LaNi5Ge2 (space group No. 71) by r²SCAN with the coupling to phonons → linear specific heat coefficient γ_el (r2SCAN, incl. any SOC correction) 14.06 mJ/(mol K²)
TiNb2 (space group No. 164), spin-orbit: if heavy by r²SCAN with the coupling to phonons → linear specific heat coefficient γ_el (r2SCAN, incl. any SOC correction) 24.92 mJ/(mol K²)
Ca3MgO (space group No. 221) by r²SCAN with the coupling to phonons → linear specific heat coefficient γ_el (r2SCAN, incl. any SOC correction) 7.22 mJ/(mol K²)
ZrZn3 (space group No. 221), spin-orbit: if heavy by r²SCAN with the coupling to phonons → linear specific heat coefficient γ_el (r2SCAN, incl. any SOC correction) 9.90 mJ/(mol K²)
Co2Ni2ZnSi5 (space group No. 164), spin-orbit: if heavy by r²SCAN with the coupling to phonons → linear specific heat coefficient γ_el (r2SCAN, incl. any SOC correction) 6.65 mJ/(mol K²)
Sc3ZrN3 (space group Cm), spin-orbit: if heavy by r²SCAN with the coupling to phonons → linear specific heat coefficient γ_el (r2SCAN, incl. any SOC correction) 9.76 mJ/(mol K²)
YScSe2 (space group No. 160) by r²SCAN with the coupling to phonons → linear specific heat coefficient γ_el (r2SCAN, incl. any SOC correction) 2.93 mJ/(mol K²)
TcRh (space group No. 51), spin-orbit: if heavy by r²SCAN with the coupling to phonons → linear specific heat coefficient γ_el (r2SCAN, incl. any SOC correction) 3.89 mJ/(mol K²)
NbAl5 (space group P-62c), spin-orbit: if heavy by r²SCAN with the coupling to phonons → linear specific heat coefficient γ_el (r2SCAN, incl. any SOC correction) 23.26 mJ/(mol K²)
perovskite LiNiH3, spin-orbit: if heavy by r²SCAN with the coupling to phonons → linear specific heat coefficient γ_el (r2SCAN, incl. any SOC correction) 2.07 mJ/(mol K²)
Ti2V7Ag3Cd4 (space group P4/mmm), spin-orbit: if heavy by r²SCAN with the coupling to phonons → linear specific heat coefficient γ_el (r2SCAN, incl. any SOC correction) 113.51 mJ/(mol K²)
Ca6Mg2O (space group No. 225) by r²SCAN with the coupling to phonons → linear specific heat coefficient γ_el (r2SCAN, incl. any SOC correction) 27.92 mJ/(mol K²)